DFT results

Crystal & Case & Theory & Shortest interfacial N–Ru bond, adsorbate N to surface Ru [Å] & d_C–N of the adsorbed species [Å] & Adsorbate N–N bond length [Å] \\
\hline
(CH₃)₂NNH₂(ads) on Ru(0001) at a preadsorbed dmpd coverage of 1.3 nm⁻² & 1.59 nm² cell, dmpd: 2,4-dimethylpentadienyl & rev-vdW-DF2 & 2.20 & 1.48 & 1.48 \\